First-principles data

BEEF-vdW (VASP) predicts that oxygen on Fe(110) has an O chemisorption energy at 1/4 ML of -3.17 eV and a perpendicular O–substrate stretch at θ = 1/4 ML of 455 1/cm.
r2SCAN (our DFT code, free layers: 2, layers: 4) gives O on Sc(0001) an O chemisorption energy at 1/4 ML of -6.85 eV, an E_ads(O) from 1/4 to 1/2 ML of -6.77 eV, a ΔE_ads(O, 1/2 → 1 ML) of -6.71 eV, a change in work function at a coverage of 1/4 monolayer of -0.03 eV and a perpendicular O–substrate stretch at θ = 1/4 ML of 281 1/cm.